[PET-OMat-S (machine-learned potential)] Ta-Nb compound TaNb [Cmme] (remark: without LO-TO splitting): highest zone-center phonon frequency = 156 cm⁻¹
[r2SCAN meta-GGA] lead magnesium zinc selenide (PbMg2ZnSe4) [Pm] (remark: without LO-TO splitting): highest zone-center phonon frequency = 288 cm⁻¹
[GGA-PBEsol] CHfN2Ti2 [Imm2] (remark: without LO-TO splitting): highest zone-center phonon frequency = 664 cm⁻¹
[r2SCAN meta-GGA] SSeTe2Zn4 [Cm], +3% axial strain in the [010] direction (remark: without LO-TO splitting): highest zone-center phonon frequency = 295 cm⁻¹
[BEEF-vdW] Re-Pt compound RePt8 [I4/mmm] (remark: without LO-TO splitting): highest zone-center phonon frequency = 163 cm⁻¹
[r2SCAN meta-GGA] Ga2Al3PSb4 [R3m] (remark: without LO-TO splitting): highest zone-center phonon frequency = 419 cm⁻¹
[r2SCAN meta-GGA] SrV2O6 [C2/m], +0.8% biaxial strain in the (010) plane (remark: without LO-TO splitting): highest zone-center phonon frequency = 935 cm⁻¹
[DFT-LDA] ilmenite-type calcium metaplumbate (remark: without LO-TO splitting): highest zone-center phonon frequency = 557 cm⁻¹